Computed values

DFT (r2SCAN) run on SrCuAgTe2 [I-4m2] finished: maximum phonon frequency at Γ (simulation cell) = 149.2 1/cm, E_mix (ref. SrAg2Te2 and SrCu2Te2, both I4/mmm) = 39.16 meV atom⁻¹
PET-MAD-S 1.6 (machine-learned potential) run on InGa4P2Sb3 [R3m], at p = 1 GPa (remark: without LO-TO splitting) finished: maximum zone-center phonon frequency (no LO-TO splitting) = 363 1/cm
DFT-PBEsol run on Hf2SiN4 [P-3m1] finished: V/N = 13.2 Å^3/atom
r2SCAN+D3(BJ) run on SrMgC2O6 [R-3], +2% biaxial strain parallel to (0001), zero out-of-plane strain finished: lowest Γ-point phonon frequency excluding acoustic modes (imaginary reported as negative) = 91.77 1/cm, ε∞ (isotropic average) = 2.596, n∞ (orientational average) = 1.611, birefringence Δn (ne − no) = -0.171
hybrid DFT (HSE06) run on In4AsSb3 [P3m1] finished: near-Fermi-level density of states (DOS, window half-width ≈ 0.2 eV) = 0.020 states/eV per atom
r2SCAN+D3(BJ) run on Ca6PdSb2Au3 [Immm] finished: V/N = 24.5 Å^3/atom
BEEF-vdW run on Cu3Nb2O8 [P-1] (remark: not the ground state) finished: magnetic moment = 0.23 μB per atom
r2SCAN+D3(BJ) run on Cu4Ag4Ge [I4/mmm] finished: enthalpy of formation = 0.15 eV per atom